TaNbV2O10 (P4), under uniaxial strain of +1.6% in the [001] direction by SevenNet-0 (machine-learned potential) => energy relative to the unstrained cell 0.887 meV/atom, uniaxial stress, positive in tension 1.224 GPa
TaWS2Se2 (P3m1), under uniaxial strain of +1.2% in the [1-100] direction by PBE+D3(BJ) => energy relative to the unstrained cell 1.479 meV/atom, uniaxial stress, positive in tension 2.146 GPa
Ga2Al3BAs6 (P3m1), sheared by +2.25% between the [11-20] and [1-100] axes by PBE => energy relative to the unstrained cell 1.165 meV/atom, shear stress 0.817 GPa
Nb3Mo2CN4 (Amm2), +1.5% biaxial strain in the (001) plane, other dimensions held by SevenNet-0 (machine-learned potential) => energy relative to the unstrained cell 11.29 meV/atom, mean in-plane stress, positive in tension 10.73 GPa
ordered Si0.5Ge0.5 (P3m1), uniaxially strained by +1% along [1-100], zero transverse strain by Tersoff (force field) => energy relative to the unstrained cell 1.080 meV/atom, uniaxial stress, positive in tension 1.639 GPa
Hf3NbO8 (Pm-3m), (001) in-plane biaxial strain of -1.5% by r²SCAN => energy relative to the unstrained cell 10.07 meV/atom, mean in-plane stress, positive in tension -10.08 GPa
BaSnF6 (R-3), -0.75% biaxial strain in the (0001) plane by r²SCAN => energy relative to the unstrained cell 1.055 meV/atom, mean in-plane stress, positive in tension -0.842 GPa
ordered NbAs0.25P0.75 (C2), under uniaxial strain of +2.4% in the [010] direction by PBE => energy relative to the unstrained cell 5.213 meV/atom, uniaxial stress, positive in tension 4.275 GPa